Calculated properties

Within r²SCAN+rVV10, SrTiO₃ (perovskite) ((110)-oriented film under -0.5% biaxial strain, space group Cm) (remark: not checked against measurements; its symmetry isn't settled) is found to have an ECoN(Ti) of 6, a maximum displacement of titanium atoms from their ideal sites of 0.03 angstrom and a maximum displacement of oxygen atoms from their ideal sites of 0.15 angstrom.
Within r²SCAN+rVV10, acetic acid adsorbed on bare θ-TaN(0001), ending in Ta (associative (non-dissociative) adsorption at 1.12 nm⁻²) (remark: the surface is metastable, as it has a lower form; at best metastable, as a reacted form is lower in r2SCAN+rVV10) is found to have an adsorbate net charge from Bader analysis of -1.18 e and a work function change upon adsorption of -1.15 eV.
the reduction half-reaction [Ir(OH)₃(H₂O)₃]⁺ + H⁺ + e⁻ ⇌ [Ir(OH)₂(H₂O)₄]⁺ in aqueous solution was studied in r²SCAN-D4/SMD//B3LYP-D4 with no outer waters (remark: the same calculation in ωB97M-V/SMD missed its lab check; the method's mean absolute error on like measurements is 0.26 V), where its standard reduction potential vs. SHE equals 0.45 V.
the gas-phase reaction Ti(OMe)4(NH3) → Ti(OMe)4 + NH3 was studied in a collision-limit estimate on ωB97M(2)//PBE0-D3(BJ) (remark: not checked against measurements), where its upper-bound log10 k(p→∞) at 200 °C, with k in s⁻¹ equals 12.1 and its upper-bound log10 k(p→∞) at 300 °C, with k in s⁻¹ equals 12.9.
One CO molecule in organosilicate glass (SiCOH) with one methyl group to three Si (modelled as Si30C10O55H30) (at one cell's bottleneck, centred 0.71 Å from the nearest atom of the undisturbed glass, closest contact C to H 2.41 Å) was studied in transition-state theory on r²SCAN+rVV10 (remark: not checked against measurements; the glass is a bond-switching model; the gas only turns or shifts at the saddle; a lower path may be missing; uncertain by an order of magnitude or more; a real film may be far more permeable), where its common logarithm of that cell's permeation coefficient in mol/(m s Pa) for a dilute gas at 25 °C equals -22.8, its common logarithm of that cell's permeation coefficient in mol/(m s Pa) for a dilute gas at 200 °C equals -19.7 and its common logarithm of that cell's permeation coefficient in mol/(m s Pa) for a dilute gas at 400 °C equals -18.1.
Neutral V_{Mo} in MoP (space group P-6m2, hexagonal) (chemical potentials bounded by the elemental phases or spontaneous vacancy formation, competing compounds not considered) was studied in RPBE on r²SCAN geometries (remark: not checked against measurements), where its Mo-rich formation energy equals 2.08 eV and its P-rich formation energy equals 0.82 eV.
Within r²SCAN+rVV10//rev-vdW-DF2, *Al(C₂H₅)Cl → *Al(C₂H₅) + *Cl on the Al/Sc-terminated Al₃Sc(111) facet (remark: the same calculation in rev-vdW-DF2 missed its lab check) is found to have an intrinsic activation energy of the surface step, from the adsorbed reactant of 0.21 eV.
Within r²SCAN on r²SCAN+rVV10 geometries, the reaction Si-CH3 + H2 → Si-H + CH4 of one molecule with one Si-CH3 bond in organosilicate glass (SiCOH) with CH3/Si = 1 (Si₂₂C₂₂O₃₃H₆₆ model) (averaged over 3 representative bonds) (remark: the same calculation in r2SCAN+rVV10 missed its lab check on reaction energies; the glass is a bond-switching model) is found to have an energy of reaction (referenced to the free gas and pristine glass, with the byproduct desorbed to the gas phase, negative when favorable) of -0.19 eV.
Ir (space group Fm-3m) (in uniaxial strain normal to (111), lateral lattice held) was studied in r2SCAN meta-GGA (remark: not checked against measurements; approximate; only a few wavevectors were tested), where its true stress at the onset of the first instability (soft phonon mode) equals 41.1 GPa and its tensile engineering strain at first instability equals 8.1 %.
Within r2SCAN meta-GGA, Cu on B's site in HfB2 (space group P6/mmm) (remark: not checked against measurements; may not be converged with the cell's size) is found to have a solution energy of Cu relative to bulk Cu and bulk B of 2.40 eV.
polar orthorhombic (Pca2_1) Hf₀.₅Zr₀.₅O₂, La on 6.25% of cation sites, Ga on 6.25% of cation sites, compensating O vacancies on 3.12% of O sites (fully relaxed, one Hf₁₄Zr₁₄La₂Ga₂O₆₂ special quasirandom structure (SQS), single-domain, x_1 along the long axis and x_3 along P, with P referenced to fluorite) was studied in HSE06 hybrid DFT (remark: not checked against measurements), where its elastic constant C44 equals 81 GPa, its elastic constant C55 equals 65 GPa and its elastic constant C66 equals 96 GPa.
the reaction AlH2(EtCp)* → AlH2* + (EtCp)* on Al/Ir-terminated IrAl(110) was studied in rev-vdW-DF2 (remark: this method missed its lab check; the path may rise further; only an estimate, as no saddle converged), where its E_TS relative to the gas-phase reactant equals -3.33 eV.
Within LAK on r²SCAN geometries, GaAs (F-43m) at 6.25% S occupancy of the As site (1.4×10²¹ S atoms per cm³) (regularly spaced neutral dopants, constrained to the pristine r2SCAN cell, no SO coupling) (remark: not checked against measurements) is found to have a band velocity renormalization v/v_undoped at the Fermi surface (corrected for Brillouin-zone folding) of 0.95, an unfolded-band spectral weight at k_F of 82 %, a S-derived fraction of the band at the Fermi level E_F of 6.4 % and a projected weight of the undoped band on the atom to be replaced, at the Fermi surface of 2.4 %.
Within HISS, Ag_{Si} in β-Si₃N₄ (spin magnetic moments of 4 and 3 μB in charge states +1 and 0, respectively) (remark: the spin is unsure) is found to have a generalised configuration coordinate offset ΔQ between the +1 and 0 charge states of 1.48 amu^½ Å and a largest atomic displacement between the +1 and 0 charge states of 0.10 angstrom.
the reaction N2H4* → NH2NH* + H* on Mo(110) precovered with 2.3 (Cp) per nm² (1.75 nm² cell) was studied in harmonic transition-state theory on r²SCAN+rVV10//rev-vdW-DF2 (remark: the same calculation in rev-vdW-DF2 missed its lab check on clean surfaces' barriers; the barrier may be too high, as the path starts above the reactants' lowest state; any barrier to entering the layer is left out), where its log10(reaction probability per collision from the gas) at 300 °C, site blocking by the layer ignored equals 0.0.
Within transition-state theory on r²SCAN+rVV10 (no better than guessing on published processes), the initial uptake of Mo(C6H6)2 after the inhibitor (dimethylamino)trimethylsilane (100 Pa; a full layer wherever it stays) on clean W(110) vs. a-Si₃N₄, σ(NH₂) = 4.3 nm⁻², σ(NH) = 4.3 nm⁻² (p_precursor = 10 Pa) (remark: this method missed its lab check on sticking probabilities; first steps on ideal surfaces, not a film's selectivity; one patch of a glass that a learned potential made; the limits are for a further step that takes 1 s or no time; the slab has a lower form; this approach missed its lab check on selectivity; uptake on Si3N4 may be too low; uptake on W(110) is rough) is found to have a lower bound on log10(r_uptake on W(110) / r_uptake on Si₃N₄) at 150 °C of 2.5, a lower bound on log10(r_uptake on W(110) / r_uptake on Si₃N₄) at 250 °C of 2.1, a lower bound on log10(r_uptake on W(110) / r_uptake on Si₃N₄) at 350 °C of 1.9, an upper limit of the common logarithm of the uptake rate on W(110) divided by that on Si₃N₄, 150 °C of 6.2, an upper limit of the common logarithm of the uptake rate on W(110) divided by that on Si₃N₄, 250 °C of 5.0 and an upper limit of the common logarithm of the uptake rate on W(110) divided by that on Si₃N₄, 350 °C of 4.1.
Within rev-vdW-DF2, the band of the bend of OH bonded to Si (the highest in wavenumber of 3 such; one mode per cell) at the reacting site after the step O-H* + Hf(OMe)4 → O-Hf(OMe)3* + MeOH on low-cristobalite SiO₂(101) (single-silanol coverage: 4.9 nm⁻²) (slab model with a cell area of 1.6 nm²) (remark: such values missed their lab check in r2SCAN+rVV10; the product may have lower forms) is found to have a harmonic wavenumber of 1064 cm^-1.
Within LAK on r²SCAN geometries, a metal with a share of the trapped electrons at interstitial H (charge -1; with two electrons trapped on metals) in amorphous mixed oxide of indium, gallium and zinc in the atomic proportions 5:1:3 (remark: such values missed their lab check, which had only other elements; a learned potential made the glass; most sites may ionize in a larger cell; some sites aren't minima in HSE06; most sites include a lasting rearrangement of the glass; most sites are probably less stable than at charge +1) is found to have a mean magnitude of the ¹¹⁵In quadrupolar coupling constant C_Q over the 5 sites coordinated by 5 O of 214 MHz.
the surface reaction CCHCCHCH(C)O(ads) + O(ads) → CCHCCCH(C)O(ads) + OH(ads) on Ru(10-15) was studied in rev-vdW-DF2 (remark: this method missed its lab check), where its transition-state energy relative to the separately adsorbed reactants equals 1.83 eV.
Within RPBE//rev-vdW-DF2, the SiCl* adlayer on HfSi(210) (Si termination, b < c < a) (periodic surface cell of 1.07 square nanometres) (remark: not checked against measurements; lies above a mixture of thinner and denser layers in rev-vdW-DF2) is found to have an adlayer energy of formation normalized per adsorbate, 5.6 adsorbates per nm², reference gases SiH₄, HCl and H₂ of -0.71 eV.
the reaction CH3Cl* → CH3* + Cl* on Ni/Si-terminated NiSi(111) was studied in harmonic transition-state theory on optB88-vdW//rev-vdW-DF2 (remark: the same calculation in rev-vdW-DF2 missed its lab check on barriers), where its log10(k_1/s⁻¹), forward step, T = 200 °C equals 9.2, its log10(k_1/s⁻¹), forward step, T = 300 °C equals 9.9, its log10(k_1/s⁻¹), forward step, T = 400 °C equals 10.4, its log10 k_b (s⁻¹ per site, unit coverages) at 300 °C equals -11.5 and its log10 of the reaction probability per gas-surface collision at 300 °C equals -1.4.
Within DFT-LDA, layered hexagonal (held flat) Al0.75Sc0.25N with O on 6.25% of the anion sites and compensating vacancies on 2.08% of the cation sites (stress-free, one quasi-random Al35Sc12N45O3 cell) (remark: not checked against measurements) is found to have a unit-cell edge length a of 3.378 angstrom and a lattice constant c of 4.188 angstrom.
Within rev-vdW-DF2, the band of the rock of CH3 bonded to Si (mixed with the antisymmetric Si-C stretch of CH3 bonded to Si; the 3rd highest in wavenumber of 3 such; 2 modes per cell) at the reacting site after the step O-H* + SiMe3(NMe2) → O-SiMe3* + HNMe2 on 4H-SiC(0001) slab with one OH adsorbed on every first-layer Si atom (slab model with a cell area of 1.0 nm²) (remark: an idealized termination; the product may have lower forms) is found to have an intensity-weighted harmonic frequency ΣI_iω_i/ΣI_i of 655 cm^-1.
Within HSE06 on r²SCAN geometries, As-substituted Ge (Fd-3m, dopant site fraction 3.12%, dopant density 1.4×10²¹ cm⁻³) (periodically repeated neutral dopants, lattice constants fixed at the undoped r2SCAN values, no SOC, L-point conduction band edge) (remark: not checked against measurements; the Fermi level is uncertain; the sampled k-points may miss some valleys) is found to have an E_F − E_CBM of 0.502 eV.